r2SCAN meta-GGA predicts that ScLuO<sub>3</sub> in P2<sub>1</sub>/m, monoclinic has an enthalpy of formation of -3.76 eV per atom.

HSE06 hybrid DFT gives InCdTlI<sub>5</sub>Br in P1, triclinic an enthalpy of formation of -0.79 eV per atom.

HSE06 hybrid DFT gives InScOSe<sub>2</sub> in P4/nmm, tetragonal an enthalpy of formation of -1.77 eV per atom.

AM05 predicts that Zn<sub>3</sub>Be<sub>3</sub>Se<sub>5</sub>Te in P3m1, trigonal (remark: doubtful: it includes the strain energy of another functional's geometry) has an enthalpy of formation of -0.59 eV per atom.

HSE06 hybrid DFT gives Zn<sub>2</sub>Pd<sub>2</sub>Ca in I4/mmm, tetragonal an enthalpy of formation of -0.63 eV per atom.

MACE-MPA-0 (machine-learned potential) predicts that AuSn<sub>3</sub>N in Pm-3m, cubic has an enthalpy of formation of 0.47 eV per atom.

DFT (PBEsol) predicts that Ag2CuSn in Amm2 has an enthalpy of formation of 0.16 eV per atom.

optPBE-vdW predicts that RhLa<sub>2</sub> in Fm-3m, cubic has an enthalpy of formation of -0.51 eV per atom.

r2SCAN meta-GGA predicts that ZrTiAs2 in P63mc has an enthalpy of formation of -1.20 eV per atom.

vdW-DF-cx gives Mn2FePb in P4/mmm an enthalpy of formation of 0.45 eV per atom.

r2SCAN+SOC gives InB<sub>4</sub>P<sub>3</sub>As<sub>2</sub> in I-4m2, tetragonal an enthalpy of formation of -0.19 eV per atom.

DFT (PBEsol) gives Cr<sub>3</sub>VMo<sub>2</sub>Nb<sub>2</sub>C<sub>4</sub> in I4mm, tetragonal an enthalpy of formation of -0.25 eV per atom.

DFT (PBEsol) predicts that Cs<sub>6</sub>OTe<sub>2</sub> in P-3m1, trigonal has an enthalpy of formation of -1.07 eV per atom.

r2SCAN+rVV10 predicts that In<sub>6</sub>P<sub>3</sub>NSb<sub>2</sub> in P3m1, trigonal (remark: doubtful: it includes the strain energy of another functional's geometry) has an enthalpy of formation of -0.09 eV per atom.

HSE06 hybrid DFT gives AlPtMo<sub>3</sub>Nb<sub>3</sub> in Pmm2, orthorhombic (remark: doubtful: it includes the strain energy of another functional's geometry) an enthalpy of formation of -0.27 eV per atom.

HSE06 hybrid DFT gives IrSb<sub>2</sub> in Fm-3m, cubic (remark: doubtful: it includes the strain energy of another functional's geometry) an enthalpy of formation of -0.26 eV per atom.